Simulation summary

Task: estimate the DFT-PBEsol result for ThPtIn (101̄0) in #189 (13.0 Å slab).
Answer: average DOS within approximately ±0.2 eV of the Fermi level 0.694 states/eV per atom

Q: What does DFT-PBEsol give for a (0001)-oriented film of Sc₂Ni₆Si (about 11 Å thick, orientation given in the ordered crystal's axes, with iron in place of the outermost nickel)?
A: The average DOS within approximately ±0.2 eV of the Fermi level is 0.873 states/eV per atom, the spin polarisation near the Fermi level is -46.05 % and the maximum local spin moment is 2.117 μ_B.

Q: What does DFT (LDA) give for a (0001)-oriented film of Ir₄Co (slab thickness ca. 11 Å, Miller indices {111} in the underlying cubic lattice, Pt substitution at the outermost Ir positions)?
A: The average DOS within approximately ±0.2 eV of the Fermi level is 1.142 states/eV per atom, the spin polarisation near the Fermi level is -9.27 % and the maximum local spin moment is 1.155 μ_B.

Task: estimate the DFT-HSE06 result for PdAuBi₆ (112̄0) in #148 (3.5 Å slab) (remark: doubtful).
Answer: average DOS within approximately ±0.2 eV of the Fermi level 0.471 states/eV per atom

Q: What does DFT-r2SCAN give for the (100) surface of Sc4Ge2O in I4/mmm (6.2 Å film)?
A: The average DOS within approximately ±0.2 eV of the Fermi level is 0.918 states/eV per atom.

Task: estimate the v2-sregTM result for a freestanding sheet of NaOsOCl₄ in #12 (1L).
Answer: average DOS within approximately ±0.2 eV of the Fermi level 0.613 states/eV per atom

Task: estimate the DFT-PBEsol result for Fe₄Co₃ (0001) in #166 (17.0 Å slab) (remark: doubtful).
Answer: average DOS within approximately ±0.2 eV of the Fermi level 0.667 states/eV per atom and spin polarisation near the Fermi level -45.94 %

Task: estimate the HSE03 result for Zr₅Fe₄Rh in #123.
Answer: average DOS within approximately ±0.2 eV of the Fermi level 0.718 states/eV per atom, spin polarisation near the Fermi level -22.17 % and maximum local spin moment 2.643 μ_B

Q: What does MS0 give for Sr₃Zn₃Ga (010) in #2 (11.1 Å slab)?
A: The average DOS within approximately ±0.2 eV of the Fermi level is 0.681 states/eV per atom.

Task: estimate the rev-vdW-DF2 result for TaPd₂Cu (100) in #139 (3.8 Å slab).
Answer: average DOS within approximately ±0.2 eV of the Fermi level 1.312 states/eV per atom

Task: estimate the WC result for NaCl-type SnAs (110) (16.2 Å slab).
Answer: average DOS within approximately ±0.2 eV of the Fermi level 0.428 states/eV per atom

Task: estimate the DFT-HSE06 result for Y₃CoTe (010) in #11 (5.8 Å slab).
Answer: average DOS within approximately ±0.2 eV of the Fermi level 0.714 states/eV per atom

Task: estimate the rev-vdW-DF2 result for ZrPdAg in I4mm.
Answer: average DOS within approximately ±0.2 eV of the Fermi level 0.496 states/eV per atom and average Fermi velocity 4.364 10⁵ m/s

Q: What does DFT-r2SCAN give for TaCo₂Ni (100) in #119 (9.0 Å slab)?
A: The average DOS within approximately ±0.2 eV of the Fermi level is 0.673 states/eV per atom, the spin polarisation near the Fermi level is -18.91 % and the maximum local spin moment is 1.973 μ_B.

Q: What does DFT-PBEsol give for Ti₂InN MAX phase (112̄0) (7.6 Å slab)?
A: The average DOS within approximately ±0.2 eV of the Fermi level is 0.652 states/eV per atom.

Q: What does SOGGA give for the (110) surface of Au2AgAl in P4/mmm (4.4 Å film)?
A: The average DOS within approximately ±0.2 eV of the Fermi level is 0.529 states/eV per atom.

Q: What does DFT-HSE06 give for the (110) surface of Hf2FeIn in P4/mmm (10.7 Å film)?
A: The average DOS within approximately ±0.2 eV of the Fermi level is 0.496 states/eV per atom.

Task: estimate the DFT-HSE06 result for Au₃In₂Sn (010) in #11 (7.7 Å slab) (remark: doubtful).
Answer: average DOS within approximately ±0.2 eV of the Fermi level 0.319 states/eV per atom

Task: estimate the DFT-r2SCAN result for the (100) surface of TaMoSi in Pnma (6.8 Å film).
Answer: average DOS within approximately ±0.2 eV of the Fermi level 0.623 states/eV per atom

Q: What does DFT-HSE06 give for LaAu₂Zn₂ (100) in #139 (4.1 Å slab) (remark: doubtful)?
A: The average DOS within approximately ±0.2 eV of the Fermi level is 0.583 states/eV per atom.

Q: What does r2SCAN+rVV10 give for SrAuP in P-6m2?
A: The average DOS within approximately ±0.2 eV of the Fermi level is 0.238 states/eV per atom and the average Fermi velocity is 4.004 10⁵ m/s.

Task: estimate the mBEEF result for a (112̄0)-oriented film of PdSe (~11 Å thick, outermost Se replaced by Te).
Answer: average DOS within approximately ±0.2 eV of the Fermi level 0.417 states/eV per atom

Q: What does DFT-PBEsol give for HfPdNiAl (112̄0) in #186 (10.4 Å slab)?
A: The average DOS within approximately ±0.2 eV of the Fermi level is 0.666 states/eV per atom.

Task: estimate the DFT-r2SCAN result for Hf₂Zr₂N₃ in #12.
Answer: average DOS within approximately ±0.2 eV of the Fermi level 0.360 states/eV per atom